Simulation summary

According to MS1, Li2NaSe9 (#44) (remark: doubtful: it includes the strain energy of another functional's geometry) has a formation energy from the elements of -0.4 eV atom⁻¹.
According to DFT-r2SCAN, AgRb3I4 (#65) has a formation energy from the elements of -1.4 eV atom⁻¹.
According to DFT-r2SCAN, Ga2ZnAuBa (#119) has a formation energy from the elements of -0.5 eV atom⁻¹.
According to optB86b-vdW, AlIn2P3 (#20) (remark: doubtful: it includes the strain energy of another functional's geometry) has a formation energy from the elements of -0.3 eV atom⁻¹.